ωB97M-V without VV10//ωB97X-D3(BJ) gives gaseous Te(tBu) (name: (tert-butyl)tellurium) (remark: not checked against measurements) a mean static electronic polarizability of 13.9 Å³. ωB97M-V without VV10//ωB97X-D3(BJ) gives gaseous MoCl3(PMe3)2 (name: trichlorobis(trimethylphosphine)molybdenum) (remark: not checked against measurements) a mean static electronic polarizability of 31.3 Å³.